Simulation summary

We ran r2SCAN+rVV10 on AlN (wurtzite), Zn content 8.33% and Zr content 8.33% of cation sites ((0001) film, equibiaxial strain -3%, one SQS realization (Al<sub>40</sub>Zn<sub>4</sub>Zr<sub>4</sub>N<sub>48</sub>), lowest unconstrained path found for polarization switching in 48 f.u.) (remark: not checked against measurements) and found that its polarisation switching barrier is 96.9 meV per formula unit.

We ran r2SCAN+rVV10 on an O vacancy near the interface of amorphous Al2O3 on monolayer WSe2 (2.1 Å into the amorphous Al2O3 from interface 1, at a site bonded to 3 Al, Fermi level at the VBM of monolayer WSe2, against O2 molecules) (remark: one site in one model; not checked against measurements) and found that its E^f (q = +1) is 5.07 eV and its E^f (q = 0) is 6.15 eV.

We ran HSE06 on Cl_O in amorphous In-Ga-Zn-O (In:Ga:Zn = 1:4:1) (E<sub>F</sub> at the conduction band edge, referenced to half the total energies of Cl<sub>2</sub> and O<sub>2</sub>) (remark: a learned potential made the glass; not checked against measurements; some of its traps are shallow in r2SCAN, and may ionise in a larger cell) and found that its standard deviation of the site-dependent formation energy for the charge state q = -1 is 0.19 eV.

We ran LAK on r2SCAN geometries on an O atom (bonded to 2 In, 1 Ga and 1 Zn; 3.03 Å from the defect) at interstitial H (charge -1; as H on metal; nearest metals Zn at 1.7 Å, Zn at 1.7 Å, Zn at 2.5 Å, Zn at 2.7 Å and In at 3.0 Å) in amorphous oxide with a metal composition of In:Ga:Zn = 2:1:3 (remark: such values missed their lab check; a learned potential made the glass; usually not the lowest form at this charge; includes a lasting rearrangement of the glass) and found that its electric quadrupole coupling constant C_Q of the O-17 nucleus is 1.88 MHz.

We ran r²SCAN on Zn<sub>2</sub>SnO<sub>4</sub> (P<sub>4122</sub>) with 6.25% of the Zn sites occupied by W (1.5×10²¹ cm⁻³) (charge-neutral periodic doping, site bonded to 6 oxygen atoms, cell fixed to the undoped r2SCAN lattice, dopant site symmetry 2, no spin-orbit interaction) (remark: not checked against measurements) and found that its host-core-aligned shift of the valence band maximum (VBM) with doping is -0.092 eV, its spectral weight retained by the valence band edge is 85 %, its projection of the VBM state onto W is 0.3 %, its energy of the minority-spin valence band edge relative to the majority-spin edge is 0.019 eV, its doping-induced conduction band edge shift (aligned at the host cores) is -0.058 eV and its remaining spectral weight at the bottom of the conduction band is 93 %.

We ran r2SCAN+rVV10 on the etch step (*Ge)GeF3 + HF(g) → *GeH + GeF4(g) (HF breaking the last Ge-Ge back bond; once the site has reacted with 2 F2) on Ge(110), with one F on each top Ge atom (1.36 nm² cell) and found that its μ<sub>⊥</sub>(TS) − μ<sub>⊥</sub>(initial surface) per cell, positive toward the vacuum is -0.02 e Å, its partial atomic charge (Hirshfeld) of the reacting F in the transition structure is -0.09 e and its partial atomic charge (Hirshfeld) of the reacting H in the transition structure is 0.04 e.

When PH<sub>3</sub> adsorbed on Al/Cu-terminated θ-CuAl<sub>2</sub>(101) is calculated with detailed balance with unit sticking on optB88-vdW//rev-vdW-DF2 (remark: the same calculation in rev-vdW-DF2 missed its lab check on binding energies), the log10 k<sub>des</sub>(200 °C) in s⁻¹ is 10.4, the log10 k<sub>des</sub>(300 °C) in s⁻¹ is 11.2 and the log10 k<sub>des</sub>(400 °C) in s⁻¹ is 11.7.

We ran r2SCAN ΔSCF on r2SCAN+rVV10 geometries on a surface Ti atom (bonded to 5 N, and to In of the adsorbate; 0.1 Å below the adsorbate-free surface's top heavy atom) beside the adsorbed product of the step InMe3 → InMe2* + Me* on clean TiN(100) slab (coverage 0.86 × 10¹⁴ cm⁻²) (remark: its lab check passed, but had no case like this; the product may have lower forms) and found that its XPS chemical shift of Ti 2p3/2 from the substrate component is 0.04 eV, its initial-state contribution to the Ti 2p3/2 core-level shift relative to the substrate peak is -0.03 eV and its final-state contribution to the Ti 2p3/2 core-level shift relative to the substrate peak is 0.07 eV.

We ran r2SCAN+rVV10 on Be/Hf co-substituted GaN in the layered hexagonal phase, kept flat, with cation-site fractions of 16.7% and 16.7%, respectively (zero pressure, one Ga<sub>32</sub>Be<sub>8</sub>Hf<sub>8</sub>N<sub>48</sub> SQS) and found that its cell volume normalized per cation site is 22.30 Å³ and its c/a is 1.437.

When ZrBaO<sub>3</sub> (space group #221) (cubic perovskite, ideal tensile test along [100], cell free to relax under zero stress in the other components) is calculated with r²SCAN (remark: past the first instability in r2SCAN), the separation of the zirconium–oxygen neighbours most extended by the load at 5% applied tensile strain is 2.208 Å, the separation of the zirconium–oxygen neighbours most extended by the load at 7.5% applied tensile strain is 2.260 Å, the separation of the zirconium–oxygen neighbours most extended by the load at 10% applied tensile strain is 2.313 Å, the separation of the zirconium–oxygen neighbours most extended by the load at 12.5% applied tensile strain is 2.366 Å, the separation of the zirconium–oxygen neighbours most extended by the load at 15% applied tensile strain is 2.418 Å and the separation of the zirconium–oxygen neighbours most extended by the load at 17.5% applied tensile strain is 2.471 Å.

We ran r²SCAN on an O vacancy with added H near the interface of Al2O3 on As-terminated In0.5Ga0.5As(001) (1.8 Å into the amorphous Al2O3 from interface 1, the upper As-terminated (001) face of In0.5Ga0.5As against Al2O3) (remark: one site in one model; not checked against measurements) and found that its E<sub>bind</sub>(H) referenced to H interstitial 5.0 Å deep in a-Al<sub>2</sub>O<sub>3</sub>, E<sub>F</sub> = E<sub>V</sub> of In<sub>0.5</sub>Ga<sub>0.5</sub>As, positive for binding is 0.83 eV, its E<sub>b</sub> (>0 bound) vs. interstitial H at 5.0 Å in a-Al<sub>2</sub>O<sub>3</sub>, E<sub>F</sub> at mid-gap of In<sub>0.5</sub>Ga<sub>0.5</sub>As is 0.64 eV and its H binding energy, E<sub>F</sub> at the bottom of the In<sub>0.5</sub>Ga<sub>0.5</sub>As conduction band, reference interstitial H 5.0 Å into amorphous Al<sub>2</sub>O<sub>3</sub>, positive when bound is 0.45 eV.

When a surface Si atom (bonded to 3 N; 0.1 Å below the adsorbate-free surface's top heavy atom; one of 2 alike) beside reacted WF6 (split into F4W (on N) and 2 × F (on Si)) on clean (10-10) surface of β-Si<sub>3</sub>N<sub>4</sub> (coverage 0.76 × 10¹⁴ cm⁻²) is calculated with r2SCAN ΔSCF on r2SCAN+rVV10 geometries (remark: its lab check passed, but had no case like this; other products may be lower), the Si 2p3/2 BE (vs. E<sub>vac</sub> of the adsorbate-free surface, one-point calibration to experiment) is 108.43 eV, the XPS chemical shift of Si 2p3/2 from the substrate component is 1.04 eV, the initial-state contribution to the Si 2p3/2 core-level shift relative to the substrate peak is 1.05 eV and the final-state contribution to the Si 2p3/2 core-level shift relative to the substrate peak is -0.01 eV.

We ran RPBE//rev-vdW-DF2 on CHCHO* → HCO* + CH* on Ir(100) and found that its activation barrier relative to the adsorbed reactant is 0.88 eV.

We ran HSE06 on r2SCAN geometries on an H atom (neighbours Ga at 1.67 Å (which has 4 O), Ga at 1.89 Å (4 O); nearest O at 2.44 and 2.48 Å) at an O vacancy holding one H (charge -1; as H on metal; the missing O was bonded to 3 Ga; nearest metals Ga at 1.9 Å, Ga at 2.0 Å, Ga at 2.2 Å, Ga at 3.0 Å and Ga at 3.2 Å) in Ga<sub>2</sub>O<sub>3</sub> in the amorphous state (remark: such values missed their lab check, which had only other elements; a learned potential made the glass; metals trap two of the electrons) and found that its ²H QCC (C_Q) is 0.068 MHz and its EFG asymmetry parameter η is 0.23.

We ran LAK on r2SCAN geometries on a Zn atom (bonded to 4 O; 3.07 Å from the defect) at interstitial H (charge -1; as H on metal; nearest metals Zn at 1.7 Å, Zn at 1.8 Å, Zn at 2.2 Å, Zn at 2.7 Å and Zn at 2.7 Å) in a-In-Zn-O (cation ratio In:Zn = 1:5) (remark: such values missed their lab check; a learned potential made the glass; usually not the lowest form at this charge) and found that its C_Q (e²qQ/h) of ⁶⁷Zn is -6.6 MHz.

We ran PBEsol on HSE06 geometries on a sulfur–tin defect pair (S<sub>O</sub>–Sn<sub>Hf</sub>) in monoclinic HfO<sub>2</sub> (charge +1, spin 1/2, on the O site with 3 Hf at a mean 2.08 Å, about C1 symmetry, nucleus: Sn with 5 O at 2.01 to 2.22 Å and 1 S at 2.33 Å, part of the defect, 2.33 Å from the atom with the most spin) (remark: this charge is never the stable one; the isotropic part lacks core polarization) and found that its Fermi contact term of the ¹¹⁹Sn hyperfine interaction is -14.4 MHz and its A<sub>dip</sub>(¹¹⁹Sn) (A∥ = A<sub>iso</sub> + 2A_dip) is -8.92 MHz.

When vacancy-mediated beryllium diffusion in TaSi<sub>2</sub> (space group #180) (on the Si sublattice, in a pair with one Si vacancy) is calculated with RPBE on r2SCAN geometries (remark: not checked against measurements; activation energies built on it missed their lab check), the migration energy in the (001) plane is 0.85 eV, the upper bound on the 3D migration barrier is 1.14 eV and the highest transition-state energy among the impurity hops, referenced to the ground-state impurity–vacancy complex is 0.80 eV.

We ran r2SCAN on r2SCAN+rVV10 geometries on reacted HCOOH (split into CHO2 (on Ga) and H (on N)) on clean GaN(10-10) slab (coverage 1.01 × 10¹⁴ cm⁻²) (remark: other products may be lower) and found that its vacuum level with the adsorbate relative to that of the adsorbate-free surface is -0.42 eV.

When the reaction W-O + NH3 → W-NH2 + H-O of one molecule with one W-O bond in WO<sub>3</sub> in the amorphous state (initial state with the molecule next to one 1.94 Å bond chosen for a low-lying TS, where the attacked W has 5 O neighbors and the leaving O has 2 W, at 105° to that bond) is calculated with r2SCAN+rVV10 (remark: a learned potential made the glass; other bonds change too; its cells are open ones, with large voids), the d(W–O) between the attacked and leaving atoms is 1.99 Å, the W–N distance (attacked atom to the molecule's N) is 2.24 Å, the d(N_molecule–H_transferred) is 1.03 Å and the distance of the transferred hydrogen atom from the leaving oxygen atom is 2.66 Å.

When an O atom (bonded to 2 In and 1 Ga; 3.27 Å from the defect) at interstitial H (charge -1; as a hydroxyl; nearest metals Ga at 2.6 Å, Ga at 2.7 Å, In at 2.9 Å, Ga at 3.0 Å and Ga at 3.4 Å) in InGaZnO<sub>4</sub> in the amorphous state is calculated with r²SCAN (remark: such values missed their lab check; a learned potential made the glass; metals trap two of the electrons, and in HSE06 such forms are almost never as stable as charge +1; includes a lasting rearrangement of the glass), the electric quadrupole coupling constant C_Q of the O-17 nucleus is 3.66 MHz and the EFG asymmetry parameter η is 0.84.

We ran r2SCAN with HSE06 band edges + a polaron self-interaction correction on sodium on the aluminum site (Na<sub>Al</sub>) in AlInP<sub>2</sub> (space group #115) and found that its (-/2-) double acceptor level above the valence band is 0.85 eV and its (-/2-) double acceptor level below the conduction band is 1.41 eV.

We ran PBE0-D3(BJ)/SMD//B3LYP-D4 on the cleavage of the Si-C bond of SiF<sub>3</sub>-CH<sub>2</sub>Cl by water in aqueous solution, with SiF<sub>3</sub>-CH<sub>2</sub>Cl as a cluster model of a low-k film as made or after a plasma (pure water, 3 explicit water molecules added, via the associative pathway) (remark: this method missed its lab check) and found that its Gibbs energy of activation at 25 °C taken as the largest increase from the reactants or any preceding minimum is 134.6 kJ mol⁻¹ and its log10 of the pseudo-first-order Eyring rate constant per bond in s⁻¹ at 25 °C in pure water is -10.8.

We ran RPBE//rev-vdW-DF2 on the reaction Ti(CH3CH(CH3)O)4* → Ti(CH3CH(CH3)O)3* + CH3CH(CH3)O* on Si-terminated C54-TiSi2(111) (remark: the reactant is unbound in this method, so this means little) and found that its activation barrier relative to the adsorbed reactant is 1.27 eV.

When a chlorine–fluorine defect pair (Cl<sub>O</sub>–F<sub>O</sub>) in monoclinic ZrO<sub>2</sub> (charge -1, spin 1/2, on the O site with 3 Zr at a mean 2.09 Å and the O site with 3 Zr at a mean 2.09 Å, about C1 symmetry, nucleus: Zr with 6 O at 2.09 to 2.37 Å and 1 Cl at 2.49 Å, with the most spin) is calculated with PBEsol on HSE06 geometries (remark: not checked against measurements; this charge is never the stable one), the ⁹¹Zr quadrupole coupling constant C<sub>Q</sub> is -17.5 MHz.

We ran r2SCAN+rVV10 on r2SCAN geometries on one impact of a neutral 50 eV Ar atom on free sheet of graphene (incident along the normal, aimed at a point 0.1 Å from the middle of the widest gap between the top atoms, on a line that passes 1.32 Å from C at the top and 1.36 Å from C at the top, slab at 0 K, at the moment of the greatest force on the projectile) (remark: not checked against measurements; one trajectory, not a mean) and found that its relative potential energy (reference: substrate at rest, projectile far from the surface) is 21.10 eV.

We ran transition-state theory with Eckart tunneling on PBE0-D3(BJ)//ωB97X-D3(BJ) on gas-phase ligand exchange between NbBr<sub>5</sub> and Al(N(CH<sub>3</sub>)<sub>2</sub>)3 to form Nb(N(CH<sub>3</sub>)<sub>2</sub>)Br<sub>4</sub> and Al(N(CH<sub>3</sub>)<sub>2</sub>)2Br (remark: not checked against measurements; in ωB97M-V at 300 °C it's limited by collisions, so only an upper bound; overstated, as the saddle lies below the reactants) and found that its common logarithm of the high-pressure limiting rate coefficient in cm³ molecule⁻¹ s⁻¹ at 100 °C is -9.7, its common logarithm of the high-pressure limiting rate coefficient in cm³ molecule⁻¹ s⁻¹ at 200 °C is -9.6, its common logarithm of the high-pressure limiting rate coefficient in cm³ molecule⁻¹ s⁻¹ at 300 °C is -9.6 and its common logarithm of the high-pressure limiting rate coefficient in cm³ molecule⁻¹ s⁻¹ at 400 °C is -9.8.

When the aqueous-phase reaction of HF plus HCl with the low-k SiCOH model cluster Si(OSiH<sub>3</sub>)(CH<sub>3</sub>)<sub>2</sub>–OSiH<sub>3</sub> that breaks the Si–O bond (microsolvated by 3 additional H2O, c(preassociated etchant) = 1 mol/L, associative path) is calculated with B3LYP-D4/C-PCM (remark: this method missed its lab check), the rise in G at 25 °C evaluated between the same two points as the ωB97M-V barrier is 88.3 kJ mol⁻¹.

When an interstitial phosphorus atom (P<sub>i</sub>) in rhombohedral perovskite AlLaO<sub>3</sub> (growth conditions chosen to minimise the dopant's formation energy, P chemical potential -0.06 eV referenced to the element) is calculated with r2SCAN with HSE06 band edges (remark: a lower state may be missing; an unsure finite-size correction; not checked against measurements), the formation energy in the +5 charge state with the Fermi level at the valence band maximum is -5.25 eV and the formation energy in the +4 charge state with the Fermi level at the valence band maximum is -2.56 eV.

When Cr on Al's site in wurtzite AlN (space group P63mc) (charge -1, spin 2, about C3v symmetry, nucleus: N with 3 Al at 1.86 Å and 1 Cr at 2.03 Å, 2.03 Å from the atom with the most spin) is calculated with PBEsol on HSE06 geometries, the isotropic hyperfine parameter A<sub>iso</sub> of ¹⁴N is -2.26 MHz, the dipolar hyperfine coupling T of ¹⁴N (A∥ = A<sub>iso</sub> + 2T) is -0.60 MHz, the ¹⁴N quadrupole coupling constant e²qQ/h is 0.60 MHz and the net spin within the atom's Voronoi cell is 0.043 electrons.

When a tin–oxygen defect pair (Sn<sub>In</sub>–O<sub>i</sub>) in c-In<sub>2</sub>O<sub>3</sub> (charge 0, spin 1/2, on the In site with 6 O at a mean 2.19 Å, about C1 symmetry, nucleus: In with 6 O at 2.09 to 2.21 Å, 3.84 Å from the atom with the most spin) is calculated with PBEsol on HSE06 geometries (remark: this charge is never the stable one), the ¹¹⁵In nuclear quadrupole coupling constant is 142 MHz and the net spin within the atom's Voronoi cell is 0.003 electrons.

When the decomposition of surface-bound AlH(CH<sub>2</sub>CHCH<sub>2</sub>) to surface-bound AlH and CH<sub>2</sub>CHCH<sub>2</sub> on aluminum-terminated Ni<sub>2</sub>Al<sub>3</sub>(10-11) is calculated with harmonic transition-state theory on rev-vdW-DF2 (remark: this method missed its lab check on barriers; the saddle has no imaginary mode on a rigid slab; the barrier may be too low, as DFT didn't follow the whole path; the barrier may be far too high, as the path may not begin at the reactant's lowest pose), the log10(k<sub>1</sub>/s⁻¹), forward step, T = 200 °C is 6.1, the log10(k<sub>1</sub>/s⁻¹), forward step, T = 300 °C is 7.5, the log10(k<sub>1</sub>/s⁻¹), forward step, T = 400 °C is 8.5 and the log10 of the backward rate constant in site⁻¹ s⁻¹ at 300 °C and unit coverages is 4.3.

We ran RPBE//rev-vdW-DF2 on the reaction Rh(CH2CHCH2)(CO)2* → Rh(CH2CCH2)(CO)2* + H* on Si-terminated MnP-type RhSi(011) (axes b < a < c) precovered with 7.6 CH3 per nm² (1.58 nm² cell) (remark: the barrier may be far too high, as the path may not begin at the reactant's lowest pose; the layer rearranges into a higher form than its reference, and a lower one may exist; the search may have missed a lower arrangement of the layer; the barrier may be too low, as DFT didn't follow the whole path) and found that its E<sub>TS</sub> − E(gas-phase reactant) is 4.18 eV and its transition-state energy relative to that on the clean surface, both referenced to the gas phase is 3.50 eV.